Simulation summary

Crystal, Symmetry, Case, Functional, Remark, Result
Ir5InGa4, P4/mmm, "(110) surface plane, film 6.3 angstroms in thickness", HSE06 hybrid DFT, -, density of states within about 0.2 eV of the Fermi energy 0.417 states/eV per atom
IrRh4Al5, P4/mmm, -, r2SCAN meta-GGA, -, density of states within about 0.2 eV of the Fermi energy 0.222 states/eV per atom
BaAg2Bi2, P4/nmm, "(100) surface plane, film 7.4 angstroms in thickness", HSE06 hybrid DFT, -, density of states within about 0.2 eV of the Fermi energy 0.388 states/eV per atom
Ru2CuAl3, P4/nmm, "(100) surface, 8.5 Å film", HSE12s, -, density of states within about 0.2 eV of the Fermi energy 0.310 states/eV per atom
YFe4Si2, P42/mnm, "(100) surface plane, film 7.0 angstroms in thickness", HISS, -, density of states within about 0.2 eV of the Fermi energy 0.329 states/eV per atom; spin polarization near the Fermi level 39.12 %; maximum local spin moment 2.930 μ_B
Sc6As5Se, C2/m, "(010) surface plane, film 17.2 angstroms in thickness", r2SCAN-L, -, density of states within about 0.2 eV of the Fermi energy 0.304 states/eV per atom
CaPtGe, P-62m, "(10-10) surface plane, film 18.2 angstroms in thickness", vdW-DF2, -, density of states within about 0.2 eV of the Fermi energy 0.444 states/eV per atom
Pd5CuGa6, Cmmm, "(010) surface plane, film 6.5 angstroms in thickness", r2SCAN meta-GGA, doubtful, density of states within about 0.2 eV of the Fermi energy 0.406 states/eV per atom
Co2PtNi3Al6, -, "(100)-oriented slab, ~12 Å thick ({102} of the parent tetragonal lattice), outermost Co replaced by Ir", r2SCAN meta-GGA, -, density of states within about 0.2 eV of the Fermi energy 0.350 states/eV per atom; spin polarization near the Fermi level 4.39 %; maximum local spin moment 1.015 μ_B
Ta5W6Mo, Immm, "(001) surface, 20.3 Å film", HSE06 hybrid DFT, -, density of states within about 0.2 eV of the Fermi energy 0.544 states/eV per atom
MgYAuAg, -, "(110) film, about 7 Å thick, with Cu for the outermost Ag", r2SCAN meta-GGA, -, density of states within about 0.2 eV of the Fermi energy 0.592 states/eV per atom
WMo3ReS10, Cm, "atomically thin sheet, layer count 2", r2SCAN+D3(BJ)-ATM, -, density of states within about 0.2 eV of the Fermi energy 0.285 states/eV per atom
Au8AgIn2, Immm, "(001) surface, 17.7 Å film", DFT (PBEsol), -, density of states within about 0.2 eV of the Fermi energy 0.330 states/eV per atom
Sc6Zr2Ag, -, "(10-10)-oriented slab, thickness ≈ 15 Å, indices referred to the ordered cell", BEEF-vdW, -, density of states within about 0.2 eV of the Fermi energy 1.465 states/eV per atom
Ca6GaAl, I4/mmm, "(100) surface plane, film 5.2 angstroms in thickness", r2SCAN meta-GGA, doubtful, density of states within about 0.2 eV of the Fermi energy 0.783 states/eV per atom
alpha-FeSi2, -, "(001) surface plane, film 20.4 angstroms in thickness", TM, -, density of states within about 0.2 eV of the Fermi energy 0.408 states/eV per atom
NpIr2Si2, P4/nmm, "(100) surface plane, film 4.1 angstroms in thickness", r2SCAN meta-GGA, not the ground state, density of states within about 0.2 eV of the Fermi energy 0.636 states/eV per atom; spin polarization near the Fermi level 51.56 %; maximum local spin moment 3.433 μ_B
YCu4Al2, I4/mmm, "(101) surface, 4.0 Å film", r2SCAN meta-GGA, -, density of states within about 0.2 eV of the Fermi energy 0.490 states/eV per atom
WP2, C2/m, -, HSE06 hybrid DFT, -, density of states within about 0.2 eV of the Fermi energy 0.189 states/eV per atom
MgSc2Co, P4/mmm, "(110) surface plane, film 6.6 angstroms in thickness", HISS, doubtful, density of states within about 0.2 eV of the Fermi energy 0.432 states/eV per atom
Mg5MnPt6, Immm, "(001) surface, 12.4 Å film", HSE06 hybrid DFT, doubtful, density of states within about 0.2 eV of the Fermi energy 0.243 states/eV per atom; spin polarization near the Fermi level 15.96 %
CoGaGe, -, "(110)-oriented slab, around 10 Å in thickness, indices relative to the ordered structure's axes, outermost Co exchanged for Fe", AM05, -, density of states within about 0.2 eV of the Fermi energy 0.800 states/eV per atom; spin polarization near the Fermi level -26.31 %; maximum local spin moment 1.741 μ_B
Al2Cu, P21/m, "(010) surface plane, film 8.4 angstroms in thickness", HSE06 hybrid DFT, doubtful, density of states within about 0.2 eV of the Fermi energy 0.218 states/eV per atom
Zr2Sn, I4/mmm, "(110) surface, 13.1 Å film", WC, -, density of states within about 0.2 eV of the Fermi energy 1.266 states/eV per atom
Mg3Y4Ru2, P2/m, "(110) surface, 6.8 Å film", SG4, -, density of states within about 0.2 eV of the Fermi energy 0.753 states/eV per atom
Au5Ag, P-62m, -, DFT (PBEsol), -, density of states within about 0.2 eV of the Fermi energy 0.298 states/eV per atom
Mg2Ir3Zn6, C2/m, "(100) surface plane, film 8.6 angstroms in thickness", DFT (PBEsol), -, density of states within about 0.2 eV of the Fermi energy 0.484 states/eV per atom
Ba3Zn4Ge2, C2/m, "(110) surface plane, film 12.4 angstroms in thickness", DFT (PBEsol), -, density of states within about 0.2 eV of the Fermi energy 0.685 states/eV per atom
Hf4Fe, -, "(100)-oriented slab, film thickness ~12 Å", v2-sregTM, -, density of states within about 0.2 eV of the Fermi energy 1.022 states/eV per atom; spin polarization near the Fermi level 4.46 %; maximum local spin moment 0.582 μ_B
ScTaN2, P63/mmc, -, r2SCAN meta-GGA, -, density of states within about 0.2 eV of the Fermi energy 0.016 states/eV per atom
TaNiGa, P-6m2, "(11-20) surface plane, film 8.2 angstroms in thickness", r2SCAN meta-GGA, -, density of states within about 0.2 eV of the Fermi energy 0.857 states/eV per atom
V5GaAl2, I4/mmm, "(100) surface plane, film 5.5 angstroms in thickness", HISS, -, density of states within about 0.2 eV of the Fermi energy 0.482 states/eV per atom